Simulation summary

Crystal  Case  Theory  Remark  Transition-state energy relative to the separated reactants [eV]
a-HfO₂ slab with 6.7 surface OH per nm²  reaction [C8H17S]* + Hf(NMe2)4 → NMe2* + [C8H17S]Hf(NMe2)3 (Hf(NMe2)4 = tetrakis(dimethylamido)hafnium) at a full inhibitor layer of 1-octanethiol (bound by OctSH + OH* → C8H17S* + H2O; 4.2 per nm²), less one molecule per cell,, in-plane cell area 1.19 nm²  optB88-vdW//r2SCAN+rVV10  not checked against measurements; from a constrained structure, not a true saddle; one patch of a glass that a learned potential made; the products lie above the transition state  -0.41